Crystal	Case	Method	Remark	Result
gaseous SiF3(NEtMe)	name: (ethylmethylamino)trifluorosilane	ωB97M-V without VV10//ωB97X-D3(BJ)	-	permanent electric dipole moment 3.01 D
reaction H2* + Cl* → HCl* + H* on Al/Ir-terminated IrAl(110)	-	harmonic transition-state theory on RPBE//rev-vdW-DF2	only an estimate, as no saddle converged	log10 of the forward rate constant in s⁻¹ at 200 °C, per site at unit coverages -5.1; log10 of the forward rate constant in s⁻¹ at 300 °C, per site at unit coverages -2.5; log10 of the forward rate constant in s⁻¹ at 400 °C, per site at unit coverages -0.7; log10 of the reverse reaction rate per site in s⁻¹ at unit coverages and 300 °C -0.6
amorphous SiO2 film surface with an areal OH density of 4.1/nm²	reaction [C4H6O2]H* + RuO4 → [C4H6O2]ORuO2(OH)* at a full inhibitor layer of butanoic acid (bound by nPrCOOH + OH* → C4H7O2* + H2O; 3.4 per nm²), less one molecule per cell,, cell footprint 1.45 nm²	HSE06-D3(BJ)//r²SCAN+rVV10	not checked against measurements; its electronic state is in doubt; one patch of a glass that a learned potential made; the slab has a lower form	energy of the transition state with respect to the separated reactants 0.60 eV; energy barrier with respect to the adsorbed state 1.11 eV
Ir(111) with one top-layer Ir atom replaced by Ge	-	RPBE on rescaled rev-vdW-DF2 geometries	the same calculation in rev-vdW-DF2 missed its lab check on pure metals	reaction energy ΔE for host + Ge(s) → Ge-substituted host + Ir(s) -0.74 eV; impurity segregation energy, E(this site) − E(same site type 4.4 Å deep) -1.33 eV